According to r2SCAN meta-GGA, N at the Σ7 (321)[-111] symmetric tilt grain boundary in bcc W (one solute atom per 0.94 nm²) (remark: not checked against measurements) has an E(solute at its most stable site on either fracture surface) − E(solute on an interstitial site in bulk W) of -3.52 eV.
According to HSE06 hybrid DFT, B on C's site next to P on Si's site in 4H-SiC (P63mc) (4H polytype, charge +1, spin 1/2, on the quasi-cubic site of C and the quasi-cubic site of Si, about C1 symmetry, nucleus: P with 3 C at 1.82 Å and 1 B at 1.87 Å, part of the defect, 1.87 Å from the atom with the most spin) has a local spin population from Voronoi analysis of 0.005 electrons, a s contribution to the site's PAW-sphere spin magnetisation of -0.002 electrons, a p-orbital spin population in the atom's PAW sphere of -0.008 electrons and a Nd↑ − Nd↓ in the atom's PAW sphere of 0.010 electrons.
At the optB88-vdW//rev-vdW-DF2 level, the elementary step Si₃H₈* → SiH₃SiH₂* + SiH₃* over the Si termination of NiSi₂(111) covered by an additional 15.6 Si atoms per nm² (1.15 nm² cell) (remark: the same calculation in rev-vdW-DF2 missed its lab check on clean surfaces' barriers) shows an Ea from the adsorbed reactant of 1.15 eV, an apparent activation energy relative to the gas-phase reactant of 0.61 eV and a change in transition-state energy from the clean surface, with both energies relative to the gas of 0.30 eV.
According to PBEsol on HSE06 geometries, a complex of an interstitial Mn atom and a substitutional Ga dopant in diamond cubic silicon (Fd3̄m) (charge +1, spin 5/2, about C3v symmetry, nucleus: Mn with 1 Ga at 2.47 Å and 9 Si at 2.52 to 2.82 Å, part of the defect and with the most spin) (remark: transition-metal guests' couplings missed their lab check; the orbital term is left out, and may be large) has a ⁵⁵Mn isotropic hyperfine coupling constant of -66.4 MHz and a uniaxial hyperfine parameter b of manganese-55 (defined by A∥ = a + 2b) of -1.96 MHz.
At the HSE06 + one-dimensional multiphonon theory level, N on O's site next to a vacancy of O in α-Al2O3 (R-3c) (net spin 1 μB at charge 0 and 0 μB at charge -1) (remark: such values missed their lab check badly, and real capture can be far faster) shows a σn (direct multiphonon, 300 K, q = 0) of 7e-19 cm², a σn (direct multiphonon, 150 K, q = 0) of 3.8e-19 cm², a σn (direct multiphonon, 450 K, q = 0) of 2.2e-18 cm², a Cn (300 K, direct multiphonon capture, defect charge q = 0 before capture) of 1.3e-11 cm³/s and an Ea of the electron capture cross section around 300 K, defect initially in charge state 0 of 0.05 eV.
According to B2GP-PLYP-D3(BJ)//ωB97X-D3(BJ), the gas-phase dissociative electron attachment e⁻ + SnCl3(hfac) → SnCl2(hfac)⁻ + Cl (hfac: hexafluoroacetylacetonato) (remark: not checked against measurements) has a thermochemical threshold Eth(0 K) of -0.97 eV.
At the r²SCAN+rVV10 level, an N atom (in C2H6N; bonded to 2 C, and to Si of the surface) of reacted ZrCp(NMe2)3 (split into C9H17FN2Zr (with F from the slab, with no bond to the surface) and C2H6N (on Si)) on α-cristobalite SiO₂(101) surface with 4.9 F atoms per nm² (coverage 0.61 per nm²) (remark: other products may be lower) shows a shortest N-C bond distance of 1.45 Å, a largest bonded N–C distance of 1.46 Å, an adsorbate–surface N–Si bond length of 1.68 Å and a Δz above the uppermost heavy atom of the adsorbate-free surface of -0.2 Å.
At the HSE06 on r²SCAN geometries level, a Ga atom (bonded to 4 O; 2.72 Å from the defect) at interstitial H (charge -1; as a hydroxyl; nearest metals Zn at 2.5 Å, Zn at 2.6 Å, Zn at 2.6 Å, Ga at 2.7 Å and In at 2.7 Å) in a-In–Ga–Zn–O with cation ratio In:Ga:Zn = 2:1:3 (remark: such values missed their lab check; a learned potential made the glass; it may ionize in a larger cell; metals trap two of the electrons, and in HSE06 such forms are almost never as stable as charge +1) shows a ⁷¹Ga C_Q of 15.9 MHz.